| formula | space group | case | theory | remark | formation energy [eV] |
|---|---|---|---|---|---|
| W3Ta2S5Se5 | Cm, no. 8 | neutral sulfur-on-selenium antisite (site 1 of 5), 30-site supercell, all Δμ = 0 relative to the elemental phases | HSE06+D3(BJ) | doubtful: it includes the strain energy of another functional's geometry | -0.46 |
| GaNaK2I4 | P2/m, no. 10 | neutral missing iodine atom (next to 2 Ga, 3 K and 1 Na), 32-site supercell, all Δμ = 0 relative to the elemental phases | HSE06 | - | 3.22 |
| AlNbC | P4/nmm, no. 129 | neutral missing aluminum atom, 48-site supercell, all Δμ = 0 relative to the elemental phases | PET-OMAD-S (machine-learned potential) | - | 0.85 |
| YBa2B2O6Cl | P21/m, no. 11 | neutral missing boron atom (site 1 of 2), 48-site supercell, all Δμ = 0 relative to the elemental phases | PBEsol | - | 9.19 |
| MnAu14Ge | Amm2 | neutral Au interstitial, 32-atom cell, from the pure elements | PBEsol | - | 2.13 |
| ordered InP0.5As0.5 | Pmm2, no. 25 | neutral indium-on-phosphorus antisite (site 2 of 3), 32-site supercell, all Δμ = 0 relative to the elemental phases | BEEF-vdW | doubtful: it includes the strain energy of another functional's geometry | 2.59 |
| NiPt2Cs2Se4 | Fmmm, no. 69 | neutral missing cesium atom, 36-site supercell, all Δμ = 0 relative to the elemental phases | r2SCAN | - | 2.90 |
| PtScMg | Pnma, no. 62 | neutral scandium-on-magnesium antisite, 24-site supercell, all Δμ = 0 relative to the elemental phases | LDA | doubtful: it includes the strain energy of another functional's geometry | -0.22 |
| Zn2CdRb2S4 | C2/m, no. 12 | neutral missing cadmium atom, 36-site supercell, all Δμ = 0 relative to the elemental phases | SG4 | doubtful: it includes the strain energy of another functional's geometry | 3.24 |
| CuCo2Ta | P4/mmm, no. 123 | neutral missing cobalt atom, 32-site supercell, all Δμ = 0 relative to the elemental phases | PBEsol | - | 2.18 |
| MoTiV2S8 | Pmm2, no. 25 | neutral missing sulfur atom (next to 2 Ti and 1 V), 24-site supercell, all Δμ = 0 relative to the elemental phases | HSE06+D3(BJ) | doubtful: it includes the strain energy of another functional's geometry | 1.82 |
| Ni5Pd3PtFe3 | Pm, no. 6 | neutral nickel-on-palladium antisite (next to 4 Fe, 3 Ni, 3 Pd and 2 Pt), 24-site supercell, all Δμ = 0 relative to the elemental phases | HSE06 | doubtful: it includes the strain energy of another functional's geometry | -0.04 |
| Tl2ThF6 | P-62m, no. 189 | neutral missing thallium atom, 27-site supercell, all Δμ = 0 relative to the elemental phases | PBEsol | - | 2.98 |
| Ga5In2PAs6 | R3m, no. 160 | neutral interstitial arsenic, 42-site supercell, all Δμ = 0 relative to the elemental phases | r²SCAN+D3(BJ)-ATM | doubtful: it includes the strain energy of another functional's geometry | 2.95 |
| tantalum carbosulfide | - | neutral missing carbon atom in a sheet, 35-site supercell, all Δμ = 0 relative to the elemental phases | PBEsol | doubtful | 2.11 |
| Sc3As2 | Pnma, no. 62 | neutral missing arsenic atom (7-fold site), As-rich limit, 40-atom supercell | r2SCAN | - | 4.54 |